Compound; Case; Method; Remark; Result
gaseous TiClBr; name: bromochlorotitanium; r²SCAN-D4//ωB97X-D3(BJ); -; vertical ionization energy 8.21 eV
gaseous SnH2(thf); name: dihydrido(tetrahydrofuran)tin; PBE0-D3(BJ)//ωB97X-D3(BJ); not checked against measurements; "vertical ionization energy 7.61 eV; adiabatic ionization energy (the cation is in loosely held pieces) 6.65 eV; adiabatic electron affinity (the anion is in loosely held pieces) 0.84 eV; anion vertical detachment energy (the anion is in loosely held pieces) 1.46 eV"